According to r2SCAN+rVV10 with HSE06 band edges, HoHg(100) (Pm-3m) on a Ba2OTe(001) (P4/nmm) substrate (remark: this method failed a lab check: a barrier's change between two metals on one substrate; 4f levels left out) has a Schottky barrier height for electrons of 0.0603 eV and a Schottky barrier height for holes of 2.36 eV.
According to r2SCAN+rVV10, K3Bi(10-11) (P6_3/mmc)/MgO(100) (Fm-3m) has a work of separation W_sep of 0.286 J/m², a shortest nearest-neighbor distance across the interface of 2.79 Å and a dipole-induced potential shift at the interface of -0.216 eV.
At the r2SCAN+rVV10 with HSE06 band edges level, Pnma MgB4(100) on P63/mmc WSe2(0001) shows a valence band offset of MgB4 with respect to WSe2 of 1.78 eV and a conduction band offset of MgB4 with respect to WSe2 of 1.03 eV.
At the HSE06 with spin–orbit coupling level, the AlAs1−xSbx (x = 0.5)/InxAl1−xAs (x = 0.375) interface, strained to InP (001) shows a conduction band offset of In0.375Al0.625As with respect to AlAs0.5Sb0.5 of -0.234 eV, a valence band offset of AlAs0.5Sb0.5 with respect to In0.375Al0.625As of 0.279 eV, a calculated band gap Eg of AlAs0.5Sb0.5 of 1.57 eV and a calculated band gap Eg of In0.375Al0.625As of 1.61 eV.